{"formula": "H-terminated Ge(001)-(2×1)", "case": "reaction CH3(g) + H* → CH4(g) (abstraction by a radical) at a surface Ge atom, surface supercell of 2.56 nm²", "xc": "HSE06-D3(BJ)//r2SCAN+rVV10", "remark": "r2SCAN+rVV10 missed its lab check on barriers", "activation barrier relative to the adsorbed state [eV]": 0.06, "ETS − E(separated reactants) [eV]": -0.12, "energy barrier of the reverse surface reaction, from adsorbed products [eV]": 1.66, "ΔE‡_overall, largest rise from any state to a subsequent one, desorption step included [eV]": 0.17}
{"formula": "α-cristobalite SiO2(101) with 4.9 single Si-OH groups per nm²", "case": "reaction O-Fe(C5H5)* + O3 → O-Fe(C5H5O3)* (oxidant's insertion; following O-H* + FeCp2 → O-Fe(C5H5)* + CpH; the grafted Fe is bonded to one O and one OH of the surface), surface supercell of 1.63 nm²", "xc": "RPBE//r2SCAN+rVV10", "remark": "not checked against measurements; a barrierless path may exist; one determinant describes ozone poorly", "energy barrier measured from an intermediate [eV]": 0.46, "ETS − E(separated reactants) [eV]": 0.11, "reverse barrier [eV]": 0.48}